DFT results

| Crystal | Symmetry | System | Method | Remark | Result |
|---|---|---|---|---|---|
| orthorhombic calcium metagermanate perovskite | - | -1.5% (100) biaxial strain | r²SCAN+D3(BJ) | - | energy relative to the unstrained cell 6.105 meV/atom; mean in-plane stress, positive in tension -6.486 GPa |
| cubic Sc6AlSnC2 | No. 225 | - | PET-OMAD-S (machine-learned potential) | - | bulk modulus 101 GPa |
| CuAgCoBr4 | I-4 | -1.5% uniaxial strain along [110] | DFT (LDA) | - | magnetic moment 0.43 μB per atom |
| tetragonal CsCo2P2 | No. 139 | - | DFT-PBEsol | without LO-TO splitting | highest zone-center phonon 400 cm⁻¹ |
| GaAl4N5 | I-4 | at 5 GPa | HSE06+BSE | - | refractive index at 589 nm with excitons 2.214 |
| tetragonal Cu2NiCo | No. 123 | - | DFT-PBEsol | - | volume 10.9 Å³ per atom |
| tetragonal Cs2MgSnTe4 | No. 121 | - | DFT-PBEsol | - | formation energy -0.76 eV per atom |
| Ti2SiMoC4 | P3m1 | - | DFT (LDA) | - | density of states within about 0.2 eV of the Fermi level 0.288 states/eV per atom |
| tetragonal MgPd2Ga | No. 123 | - | PET-OMat-S (machine-learned potential) | without LO-TO splitting | highest zone-center phonon 273 cm⁻¹ |
| beta-Y2Si2O7 | C2/m | +1.5% biaxial strain in the (100) plane, other dimensions held | M05-2X | - | computed band gap 9.48 eV |
| rhombohedral GeSb2Se2Te2 | No. 166 | - | PET-OMat-S (machine-learned potential) | without LO-TO splitting | highest zone-center phonon 180 cm⁻¹ |
| BaAg2Br8 | I422 | +2% uniaxial strain along [110] | DFT (r2SCAN) | doubtful: it relaxed to a cell whose proportions differ from the given one's by over 8% | lowest optical phonon at the zone centre (negative if imaginary) 31.89 cm⁻¹ |